DFT results

Mo₃V (space group Immm), (010)-oriented surface, thickness t = 10.9 Å | HSE12s | density of states within about 0.2 eV of the Fermi level: 0.618 states/eV per atom
FeLaBa₂O₆ (space group Fm3̄m), neutral O-site vacancy (V_O), 30-atom simulation cell | GGA-PBEsol (remark: not the ground state) | net spin moment of the cell: 9 μB | largest spin moment on one atom: 2.846 μB
GaAg₂Y₈ (space group C2/m), (110)-oriented surface, thickness t = 9.8 Å | SCAN+rVV10 | work function: 3.07 eV
NiCo₂Fe₂ (space group I4mm), (100)-oriented surface, thickness t = 3.7 Å | HSEsol (remark: doubtful: the run may have ended in a false, metastable or unconverged electronic or spin state) | density of states within about 0.2 eV of the Fermi level: 0.269 states/eV per atom | spin polarisation near the Fermi level: -8.55 % | largest spin moment on one atom: 3.215 μB
HgCdSSe (space group Cm) | HSE06 (remark: doubtful: it includes the strain energy of another functional's geometry) | energy of mixing from Hg2SSe and Cd2SSe in the R3m structure: 4.768 meV/atom
MgSc2Ni (space group P4/mmm), (110) surface, 4.5 Å film | PET-OMat-S (machine-learned potential) | surface energy: 1.00 J/m²
GaCd₂CuTe₃S (space group Cm) | HSE06 | mean distance from Te to its 4 nearest neighbours: 2.732 Å | mean distance from S to its 4 nearest neighbours: 2.462 Å
W₂NbS₃Te₃ (space group Cm), atomically thin sheet, 2-layer slab | r²SCAN+rVV10 | mean distance to the nearest neighbour: 2.507 Å | height between the outermost atoms: 10.67 Å | mean spacing of the layers: 6.824 Å
IrK₂Cl₂Br₄ (space group C2/m), (001)-oriented surface, thickness t = 5.8 Å | r²SCAN | density of states within about 0.2 eV of the Fermi level: 0.400 states/eV per atom | spin polarisation near the Fermi level: -91.79 % | largest spin moment on one atom: 0.598 μB
In₇Co₃ (space group Im3̄m), neutral In-site vacancy (V_In) (7-fold site), supercell of 40 atoms, under indium-rich conditions | GGA-PBEsol | formation energy: 1.16 eV
AlGa₃As₃Sb (space group R3m), (112̄0)-oriented surface, thickness t = 4.1 Å | r²SCAN | electron affinity: 3.62 eV
PbZr₂C MAX phase, neutral Pb-site vacancy (V_Pb), 32-atom simulation cell | HSE06 | density of states within about 0.4 eV of the Fermi level: 0.386 states/eV per atom
HgPb₂O₂Cl₂ (space group C2/m), (110)-oriented surface, thickness t = 11.0 Å | HSE06 | calculated smallest direct gap: 3.868 eV
Si4C (space group C2), N substituting for C, 1 in 8 | GFN1-xTB (tight binding) (remark: doubtful: this method may have relaxed the cell to another structure than the given one) | calculated widest gap near the Fermi level: 0.620 eV; vs observed: Si0.8C0.2 (alloy, amorphous): band gap 2.0 eV (film, plasma-deposited from SiH4 and C2H4)
AgTl2CrCl6 (space group C2/m) | GGA-PBEsol | shortest distance between two atoms: 2.335 Å
Sn₂ZrHf₃S₄Se₈ (space group Cm) | r²SCAN+D3(BJ) | mean distance from Hf to its 6 nearest neighbours: 2.642 Å | mean distance from Zr to its 6 nearest neighbours: 2.630 Å